First-principles data

formula & space group & case & functional & remark & result \\
\hline
amorphous InGaO_x (In/Ga = 1/2) & - & H atom (of a hydroxyl; nearest O at 0.970 and 1.94 Å; its O has In at 2.18 Å (which has 5 O), In at 2.21 Å (5 O)) at interstitial H (charge -1; as a hydroxyl; nearest metals Ga at 2.3 Å, In at 2.5 Å, In at 2.5 Å, In at 2.8 Å and Ga at 3.1 Å) & DFT-r2SCAN & such values missed their lab check, which had only other elements; a learned potential made the glass; metals trap two of the electrons, and in HSE06 such forms are almost never as stable as charge +1; includes a lasting rearrangement of the glass & quadrupole coupling C_Q of ²H 0.274 MHz; field-gradient asymmetry η 0.11 \\
gas-phase reaction ScCl3(py) → ScCl3 + pyridine & - & py: pyridine & a collision-limit estimate on ωB97M-V//PBE0-D3(BJ) & not checked against measurements & log10 of an upper bound on the high-pressure rate constant in s⁻¹ (200 °C) -0.4; log10 of an upper bound on the high-pressure rate constant in s⁻¹ (300 °C) 2.8; log10 of an upper bound on the high-pressure rate constant in s⁻¹ (400 °C) 5.1 \\
gaseous InCl2(hfac) & - & name: dichloro(hexafluoroacetylacetonato)indium & binary-encounter-Bethe (BEB) theory on G0W0 levels//ωB97X-D3(BJ) & this method missed its lab check & peak total electron-impact ionization cross section 27.2 Å² \\
reaction Ni(tmeda)Cl2* → NiCl2* + tmeda* on Ni/Si-terminated NiSi(111) precovered with 2.6 Si per nm² & - & 1.54 nm² cell, tmeda: tetramethylethylenediamine & r2SCAN+rVV10//rev-vdW-DF2 & the same calculation in rev-vdW-DF2 missed its lab check on clean surfaces' barriers; an adsorbed state may be short-lived; the saddle has no imaginary mode on a rigid slab; the surface itself rearranges; DFT didn't follow the whole path; may be bound too weakly, as this method favours another spin; further bonds break past the saddle & activation barrier from the adsorbed reactant 1.03 eV \\
transition state of the gas-phase abstraction Co(acac)2 + Cl → Co(CH3C(O)CHC(CH2)O)(acac) + HCl & - & quintet path; acac: acetylacetonate & ωB97X-D3(BJ) & - & C-H distance (breaking bond) 1.31 Å; C-H Mayer bond order (breaking bond) 0.51; Cl-H distance (forming bond) 1.52 Å; Cl-H Mayer bond order (forming bond) 0.53 \\
splitting of chemisorbed SiI3N(CH3)2 into adsorbed SiI2N(CH3)2 and an iodine adatom on Si-terminated Mo5Si3(110) & - & - & RPBE//rev-vdW-DF2 & no saddle was found on the path & energy of the proposed path's top relative to the gas-phase reactant 0.33 eV \\
reaction Rh(C2H4)2(acac)* → Rh(C2H4)(acac)* + C2H4* on Rh(111) precovered with 6.4 CH3 per nm² & - & 1.57 nm² cell, acac: acetylacetonate & rev-vdW-DF2 & a lower path may have been missed; DFT didn't follow the whole path & Rh-C distance in the transition state (breaking bond) 2.12 Å; magnitude of the transition state's imaginary frequency (rigid slab) 333 cm-1; net Bader charge on the adsorbate in the transition state -0.18 e; zero-point correction to the forward barrier -0.09 eV \\
Ta4N3 (tantalum nitride) & I4/mmm, #139 & C_i diffusion, on the way C takes a site of N and pushes that atom out, at the highest saddle for diffusion in three dimensions, C next to 4 Ta, host N displaced off the lattice sites & DFT-r2SCAN & rough, from a coarse k-mesh & relaxation volume 9.3 Å³ \\
Th diffusion along the Σ3 (112)[1-10] symmetric tilt grain boundary in fcc Ir & - & - & DFT-PBEsol & the same calculation in r2SCAN missed its lab check & segregation energy from its most stable site in bulk Ir (negative if bound) -1.93 eV \\
MgO & Fm-3m & interstitial Na, charge +1, no free-carrier scattering & HSE06 (partly with r2SCAN force constants) + T-matrix and Boltzmann transport & the same calculation in r2SCAN missed its lab check on dopants that give free carriers; the defect's scattering is probably a little low; may not be converged in the phonon mesh & lattice thermal conductivity at 300 K (1e17 defects/cm³) 54.8 W/(m K); lattice thermal conductivity at 300 K (1e18 defects/cm³) 54.1 W/(m K); lattice thermal conductivity at 300 K (1e19 defects/cm³) 49.9 W/(m K); lattice thermal conductivity at 300 K (1e20 defects/cm³) 34.9 W/(m K); lattice thermal conductivity at 300 K (1e21 defects/cm³) 15.6 W/(m K) \\
bare Nb(110) & - & ordered monolayer of the thiol C4H10S (R-SH → RS* + ½ H2, R = butyl), 4.34 molecules per nm², 1 per cell & rev-vdW-DF2 & this kind of calculation missed its lab check; such changes were mostly too negative & change in work function on coating -2.13 eV \\
α-quartz SiO2 & P3221 & Ga on Si's site next to interstitial Cu, charge +1, spin 1/2, about C1 symmetry, nucleus: O with 1 Si at 1.64 Å, 1 Ga at 1.90 Å and 1 Cu at 1.97 Å, 1.97 Å from the atom with the most spin & DD-PBE0 on HSE06 geometries & - & isotropic ¹⁷O hyperfine coupling a -45.0 MHz; axial ¹⁷O hyperfine coupling b (A∥ = a + 2b) -10.5 MHz; quadrupole coupling eQVzz/h of ¹⁷O 4.93 MHz; net spin on the atom (in its Voronoi cell) 0.053 electrons \\
(-111) facet of monoclinic HfO2, bare before replacement of O by 2 Cl at 0.8 nm⁻² & - & recoil ejection of Hf from the surface, outward normal recoil of Hf (5 Hf-O, 2 Hf-Cl surface bonds, depth 1.77 Å below the top atom), cell area 1.31 nm², 0 K & DFT-r2SCAN & not checked against measurements & frozen-atom removal energy (to take neutral Hf far away with every atom frozen) 24.65 eV \\
wurtzite GaN & P63mc & Al on Ga's site next to interstitial N, charge +2, C1 symmetry, local vibrational mode: the 8th highest of 8, in a phonon gap & DFT-r2SCAN & its lab check passed, but had no case like this & harmonic wavenumber 381 cm-1 \\
the gas-phase ligand exchange WH2Cl3 + BH3 → WH3Cl2 + BH2Cl & - & - & ωB97X-D3(BJ) & a structure keeps a stray imaginary mode & W-Cl distance (reacting bond in the first reactant) 2.26 Å; W-Cl Mayer bond order (reacting bond in the first reactant) 1.14; Hirshfeld charge on the W in the first reactant 0.44 e \\
monoclinic zirconium oxide & P21/c, #14 & N_O–N_O center, lowest-energy structure taken separately for each charge & DFT-HSE06 & the supercell may bias an open shell's anisotropy; not checked against measurements & slope of the formation energy with tensile biaxial strain in the (001) plane (charge +3, Fermi level at the valence band top) 10 meV/%; slope of the formation energy with tensile strain under uniaxial stress along [100] (charge +3, Fermi level at the valence band top) 33 meV/% \\
tetragonal (P42/nmc) HfO2 with La on 12.5% of the cation sites and compensating vacancies on 3.12% of the O sites & - & clamped to the polar phase's (111) plane at 0% biaxial strain, in its own lowest orientation, one quasi-random Hf28La4O62 cell & DFT-r2SCAN & the same calculation in r2SCAN+rVV10 missed its lab check; the tetragonal cell is distorted, and is tetragonal only on average; nearer to cubic than to tetragonal & energy relative to the polar Pca21 film -12.1 meV per formula unit \\
wurtzite ZnO & P63mc & Mo on Zn's site, net spin 1 μB at charge +3 and 2 μB at charge +2 & HISS & such values missed their lab check & emission width at 0 K (electron capture at charge +3) 0.52 eV \\
sapphire (aluminium oxide) & - & point defect Pt_Al, charge 0, spin 1/2, about C1 symmetry, nucleus: O with 3 Al at 1.84 to 1.99 Å and 1 Pt at 2.00 Å, 2.0 Å from the atom with the most spin, mean of 2 alike & r2SCAN on HSE06 geometries & - & quadrupole coupling eQVzz/h of ¹⁷O -5.05 MHz; net spin on the atom (in its Voronoi cell) 0.014 electrons \\
SiHCl3* → SiCl3* + H* on the Si-terminated CoSi2(111) surface with 1.8 PF3/nm² preadsorbed & - & surface cell area 1.12 nm² & rev-vdW-DF2 & DFT didn't follow the whole path & Si-H distance in the transition state (breaking bond) 1.57 Å; magnitude of the transition state's imaginary frequency (rigid slab) 97 cm-1; net Bader charge on the adsorbate in the transition state -0.03 e; zero-point correction to the forward barrier -0.06 eV \\
vitreous Ta3N5 & - & one Ar atom & r2SCAN+rVV10 & not checked against measurements; a learned potential made the glass; in some cells a lower path may be missing, or what the saddle joins is unconfirmed, or the barrier is only a lower bound for its path & barrier to permeation (highest point of the easiest path through the glass, relative to the free gas, median over 5 cells) 5.70 eV; barrier to permeation with zero-point energy (highest point of the easiest path through the glass, relative to the free gas, median over 5 cells) 5.74 eV \\
wurtzite AlN & P63mc & Zn on Al's site next to Zn on Al's site, charge 0, spin 1, about Cs symmetry, nucleus: Al with 4 N at 1.87 to 1.90 Å, 1.87 Å from the atom with the most spin, mean of 2 alike & DFT-HSE06 & sensitive to the k-mesh; the isotropic part lacks core polarization & isotropic ²⁷Al hyperfine coupling a -13.2 MHz; axial ²⁷Al hyperfine coupling b (A∥ = a + 2b) 0.52 MHz \\
monolayer SnS2 on a polar monolayer of α-In2Se3-type Al2Se3 & - & 1×1 on 1×1 cells, the polar layer strained to fit, as the polar layer's dipole switches from away from SnS2 to toward it & optB86b-vdW & not checked against measurements; rough, as the gap is nearly or fully closed; sensitive to the choice of valence shells & change in energy -0.94 meV/Å² \\
3C-SiC (space group F-43m) doped with 1.5×10²¹ cm⁻³ Se occupying 3.12% of the Si sites & - & neutral dopants in a periodic supercell, lattice constants fixed at the undoped r2SCAN values, -43m site symmetry, without SOC & LAK on r2SCAN geometries & not checked against measurements; another form is close in energy, and other methods may prefer it & number of free electrons per dopant 2 \\